Simulation summary

With transition-state theory on PBEsol, we obtain for a single Co adatom on one layer of pseudomorphic Ti on Ta(110) (remark: not checked against measurements; functionals disagree on its spin; the added element's arrangement is assumed; the prefactor is assumed, and may be tenfold off) a k_ex per path, adatom ↔ surface atom (T = 25 °C) of 0.041 s⁻¹, a k_ex per path, adatom ↔ surface atom (T = 100 °C) of 23 s⁻¹, a k_ex per path, adatom ↔ surface atom (T = 250 °C) of 30000 s⁻¹ and a k_ex per path, adatom ↔ surface atom (T = 400 °C) of 1.6e+06 s⁻¹.
With r²SCAN-D4//ωB97X-D3(BJ), we obtain for Cl atom elimination from HCOCl upon gas-phase electron capture to leave the HCO⁻ anion (remark: not checked against measurements) a thermodynamic energy threshold E_thr at 0 K of 3.36 eV.
Calculations on B on Ga's site in wurtzite GaN (space group P63mc) (neutral) with DFT-r2SCAN yield a direction-independent on-site spring constant k of boron of 15.8 eV/Å².
With DFT-r2SCAN, we obtain for an O atom (bonded to 4 In; 3.13 Å from the defect) at interstitial H (charge -1; as H on metal; nearest metals In at 2.0 Å, In at 2.0 Å, In at 2.7 Å, In at 3.1 Å and In at 3.2 Å) in indium zinc oxide (amorphous, 5 In per 1 Zn) (remark: such values missed their lab check; a learned potential made the glass; usually not the lowest form at this charge; includes a lasting rearrangement of the glass) a ¹⁷O quadrupole coupling C_Q (eQV_zz/h) of -1.65 MHz and a η (EFG) of 0.67.
With TASK on r²SCAN+rVV10 geometries, we obtain for P-doped 2H-WS₂ (P63/mmc, 6.25% of S sites substituted, 2.3×10²¹ cm⁻³) (bulk layered structure, periodically repeated neutral impurities, r2SCAN+rVV10 lattice of the pure host, spin-orbit coupling not included) (remark: the same calculation in HSE06 missed its lab check) a computed E_g(charged) − E_g(neutral) for the undoped host with as many holes in jellium of 0.011 eV, a hole optical effective mass (undoped host, same hole concentration, jellium background) of 0.839 m0 and an unscreened plasma energy of the pristine host with as many holes and a uniform compensating background charge of 1.94 eV.
With LAK on r²SCAN geometries, we obtain for an O atom (bonded to 2 Ga and 1 Zn; 3.22 Å from the defect) at an O vacancy (charge 0; the missing O was bonded to 1 In and 2 Zn; nearest metals Zn at 1.7 Å, Zn at 1.7 Å, In at 2.5 Å, Ga at 3.6 Å and Zn at 3.6 Å) in a-InGaZnO₄ obtained at a quenching rate of 270 K ps⁻¹ (remark: such values missed their lab check; a learned potential made the glass) a ¹⁷O quadrupole coupling C_Q (eQV_zz/h) of 4.65 MHz.
Calculations on the gas-phase dissociative electron attachment e⁻ + Ti(NCO)4 → Ti(NCO)3 + NCO⁻ with B2GP-PLYP-D3(BJ)//ωB97X-D3(BJ) (remark: not checked against measurements) yield a thermodynamic energy threshold E_thr at 0 K of 0.79 eV.
Calculations on Lu-doped polar orthorhombic ZrO₂ (Pca2₁) with Lu on 6.25% of cation sites and charge-compensating vacancies on 1.56% of O sites ((111)-oriented film, ε = +2% (biaxial), one Zr₃₀Lu₂O₆₃ special quasirandom structure, monodomain, x1 along the long cell axis, x3 along P referenced to fluorite) with DFT-PBEsol (remark: not checked against measurements) yield a d33,f (clamped film, out-of-plane) of 1.84 pm/V.